{"formula": "methylated amorphous SiO₂ with 2.8 × 10¹⁴ Si-CH₃/cm² and 1.4 × 10¹⁴ OH/cm² (SiOCH model)", "case": "reaction [C3H8Si]H* + RuO4 → [C3H8Si]ORuO2(OH)* at a full inhibitor layer of (dimethylamino)trimethylsilane (bound by SiMe3(NMe2) + H* → SiC3H9* + C2H7N; 0.7 per nm²), 1.45 nm² cell", "xc": "r²SCAN+rVV10", "remark": "an unconfirmed saddle; one patch of a glass that a learned potential made; the slab may have a lower form", "partial charge of the reacting C atom at the transition state from Bader analysis [e]": -0.82, "partial charge of the reacting H atom at the transition state from Bader analysis [e]": 0.43}
{"formula": "monoclinic HfO2", "sg": "P21/c", "case": "In on Hf's site, charge 0, spin 1/2, about C1 symmetry, nucleus: Hf with 7 O at 2.07 to 2.18 Å, 2.07 Å from the atom with the most spin", "xc": "hybrid DFT (HSE06)", "remark": "a lower, rearranged state exists; the isotropic part lacks core polarization", "¹⁷⁷Hf Fermi contact hyperfine interaction [MHz]": -22.1, "¹⁷⁷Hf anisotropic hyperfine parameter b (A∥ = a + 2b) [MHz]": 0.75}